First-principles data

rutile TiO₂ (#136) by Buckingham (force field) => energy relative to the Pbca structure -59.25 meV/atom
corundum-type In2O3 (R-3c) by SevenNet-0 (machine-learned potential) => energy relative to the Pbca structure -11.70 meV/atom
PdSe₂ (#205), pyrite-type starting structure by r2SCAN+rVV10 => energy relative to the Pbca structure 0.000 meV/atom, Poisson's ratio (Hill average) 0.411, longitudinal speed of sound in a polycrystal 4.086 km/s, transverse speed of sound in a polycrystal 1.592 km/s, elastic Debye temperature 198.2 K
CdAs (#216) by LAK (remark: doubtful: it includes the strain energy of another functional's geometry) => energy relative to the Pbca structure 306.5 meV/atom